Task: estimate the DFT (r2SCAN) result for intermetallic Mg₃RhCu₂In₃ (#189).
Answer: mean atoms-in-molecules (AIM) charge on Mg 1.55 e, mean atoms-in-molecules (AIM) charge on Rh -2.22 e, mean atoms-in-molecules (AIM) charge on Cu -0.71 e and mean atoms-in-molecules (AIM) charge on In -0.34 e

Task: estimate the r2SCAN+U result for the potassium neptunium fluoride KNpF₄ (#65).
Answer: formation energy -3.80 eV/atom

Task: estimate the DFT (r2SCAN) result for the copper palladium oxide Cu₃PdO₆ (#10).
Answer: Cu 3d partial density of states at the Fermi level per eV per Cu atom 0.35, Pd 4d partial density of states at the Fermi level per eV per Pd atom 0.089 and O 2p partial density of states at the Fermi level per eV per O atom 0.19

Q: What does DFT (r2SCAN) give for Ca4Mg3Ir2 (C2/m)?
A: The ⟨V_Bader⟩(Ca) is 18.8 Å^3, the ⟨V_Bader⟩(Mg) is 20.2 Å^3 and the ⟨V_Bader⟩(Ir) is 50.2 Å^3.

Q: What does r2SCAN+rVV10 give for HfF4·3H2O (P21/c)?
A: The distance to the convex hull is 0.0 meV/atom, the cohesive energy of the solid is 4.51 eV/atom, the theoretical density is 4.05 g cm⁻³ and the formation energy E_f calculated with spin–orbit coupling (SOC) is -2.169 eV/atom.

Q: What does DFT (r2SCAN) give for PdIn (Pm-3m)?
A: The shear modulus of elasticity is 35.1 GPa, the modulus of elasticity is 96.8 GPa, the Poisson ratio (ν) is 0.38, the theoretical density is 10.5 g cm⁻³, the hydrostatic bulk modulus is 134 GPa and the universal anisotropy index A^U is 2.1.

Task: estimate the r2SCAN+U result for Na4Ni3MnO8 (C2/m).
Answer: magnetization M 0.19 μB/atom

Task: estimate the r2SCAN+rVV10 shifted to the HSE06 gap result for HfRb₂Cl₄F₂ (#12).
Answer: absorption threshold for vertical transitions at α = 1 μm⁻¹ 5.89 eV, calculated onset–gap separation (E_onset − E_gap) 0.21 eV, absorption threshold for vertical transitions at α = 10 μm⁻¹ 5.98 eV, direct contribution to the absorption coefficient at 589 nm 0.00 per μm and η_max of an ideal 0.5 μm thick solar cell (direct transitions only) 0.0 %

Q: What does DFT (r2SCAN) give for the potassium bismuth indium oxide K₄BiIn₃O₈ (#166)?
A: The ⟨V_Bader⟩(K) is 17.8 Å^3, the ⟨V_Bader⟩(Bi) is 17.7 Å^3, the ⟨V_Bader⟩(In) is 12.6 Å^3 and the ⟨V_Bader⟩(O) is 14.7 Å^3.

Q: What does DFT (r2SCAN) give for the europium chromium oxide Eu₅Cr₂O₁₂ (#12)?
A: The mean atomic volume is 13.3 Å^3/atom.

Task: estimate the DFT (r2SCAN) result for the gadolinium tin germanide GdSnGe (#63).
Answer: plasma energy ħω_p 4.85 eV, rms electron group velocity at E_F 7.21 ×10⁵ m/s, ρλ 16.6 ×10⁻¹⁶ Ω m², minimum plasma frequency 2.54 eV, highest plasma frequency ω_p in any direction 6.23 eV and ρλ along the most favorable axis 10.4 ×10⁻¹⁶ Ω m²

Task: estimate the DFT (r2SCAN) result for intermetallic Pd₂HfSn (#123).
Answer: DOS(E_F) (with SOC) 0.23 per eV per atom

Task: estimate the DFT (r2SCAN) result for Ti2Ni4Zn3 (C2/m).
Answer: imaginary part of the interband dielectric function at 3 eV 22 and imaginary part of the interband dielectric function at 5 eV 6.3

Task: estimate the r2SCAN+rVV10 shifted to the HSE06 gap result for the lithium zinc selenide Li₂ZnSe₂ (#156).
Answer: index of refraction at 589 nm for light polarized perpendicular to the c-axis 2.47 and index of refraction along c at a wavelength of 589 nm 2.49

Q: What does DFT (r2SCAN) give for the barium indium oxide Ba₄In₆O₁₃ (#45)?
A: The bulk modulus is 114 GPa.

Task: estimate the DFT (r2SCAN) result for intermetallic La₃Ru₂Ag (#123).
Answer: plasma energy ħω_p 3.71 eV, rms electron group velocity at E_F 5.62 ×10⁵ m/s, ρλ 21.0 ×10⁻¹⁶ Ω m², minimum plasma frequency 3.14 eV, highest plasma frequency ω_p in any direction 3.97 eV and ρλ along the most favorable axis 18.7 ×10⁻¹⁶ Ω m²

Task: estimate the DFT (r2SCAN) result for BaSc2Ni9 (R-3m).
Answer: mean atomic volume 13.9 Å^3/atom

Q: What does DFT (r2SCAN) give for intermetallic Hf₂Zn₃Al (#69)?
A: The imaginary part of the interband dielectric function at 3 eV is 13 and the imaginary part of the interband dielectric function at 5 eV is 12.

Task: estimate the r2SCAN+rVV10 result for C₁₆H₁₆Cl₂N₄O₆ (#2).
Answer: electron DOS effective mass 4.5 m0, effective density of states in the conduction band at 300 K 2.4e+20 cm^-3, ΔE to next CB 0.21 eV, valence-band hole effective mass 4.6 m0, hole DOS mass m_dh 5.6 m0 and N_V (300 K) 3.3e+20 cm^-3

Task: estimate the r2SCAN+rVV10 result for C₁₄H₁₂N₂O₁₀Zn (#14).
Answer: ⟨V_Bader⟩(N) 12.6 Å^3, ⟨V_Bader⟩(H) 3.5 Å^3, ⟨V_Bader⟩(Zn) 9.0 Å^3, ⟨V_Bader⟩(C) 8.4 Å^3 and ⟨V_Bader⟩(O) 16.3 Å^3

Q: What does hybrid DFT (HSE06) give for the calcium tin chloride Ca₃SnCl₂ (#71)?
A: The calculated minimum direct energy gap is 0.37 eV, the calculated SOC-corrected band gap is 0.22 eV and the calculated minimum vertical band gap in the presence of SOC is 0.36 eV.

Q: What does DFT (r2SCAN) give for the titanium tantalum gallium carbide TiTaGaC (#186)?
A: The mean atomic volume is 13.8 Å^3/atom.

Task: estimate the DFT (r2SCAN) result for Ba2SrZr2O7 (I4/mmm).
Answer: unsigned quadrupole coupling constant (QCC) of Sr 4.45 MHz, highest zero-field quadrupole resonance frequency of the Sr nuclei 0.742 MHz, principal component of the electric field gradient at the zirconium site -1.32 ×10²¹ V/m², (V_xx − V_yy)/V_zz at the Zr site 0.00, unsigned quadrupole coupling constant (QCC) of Zr 5.61 MHz and highest zero-field quadrupole resonance frequency of the Zr nuclei 1.68 MHz

Task: estimate the r2SCAN+rVV10 result for Au2ZrTe3 (C2/m).
Answer: electron DOS effective mass 2.3 m0, effective density of states in the conduction band at 300 K 8.6e+19 cm^-3, ΔE to next CB 0.32 eV, valence-band hole effective mass 0.49 m0, hole DOS mass m_dh 1.0 m0 and N_V (300 K) 2.7e+19 cm^-3

Q: What does DFT (r2SCAN) give for intermetallic W₄Mn (#87)?
A: The mean atoms-in-molecules (AIM) charge on W is -0.06 e and the mean atoms-in-molecules (AIM) charge on Mn is 0.26 e.

Task: estimate the r2SCAN+rVV10 result for cesium hexachlororhenate(IV) (#225).
Answer: maximum integrated spin magnetization within an atomic sphere 1.83 μ_B

Q: What does DFT (r2SCAN) give for intermetallic LaFe₆Ga₆ (#71)?
A: The d ln μ/d ln V of the magnetic moment μ is 1.47 and the hydrostatic bulk modulus is 95.6 GPa.

Q: What does DFT (r2SCAN) give for bismuth magnesium titanate (#146)?
A: The per-atom electron population of the occupied O(2p) states is 5.0 and the normalized first moment of the occupied O 2p projected density of states about the VBM is -2.46 eV.

Task: estimate the DFT (r2SCAN) result for intermetallic Sc₂Zr₃Sn₄ (#14).
Answer: formation energy -0.65 eV/atom

Task: estimate the DFT (r2SCAN) result for intermetallic Fe₂Co (#139).
Answer: volume-specific absorption cross-section σ_abs/V of a small sphere in H₂O (400–700 nm) 15 μm²/μm³ and volume-specific absorption cross-section σ_abs/V of a small sphere in H₂O (700–1350 nm) 5.9 μm²/μm³

Task: estimate the DFT (r2SCAN) result for intermetallic Sr₄IrAu (#123).
Answer: Fermi-level density of states 0.14 per eV per atom

Q: What does DFT (r2SCAN) give for intermetallic ScIr₅Al₄ (#123)?
A: The CIELAB lightness is 72, the a* is 1, the b* (CIELAB color) is 3 and the chroma C* is 3.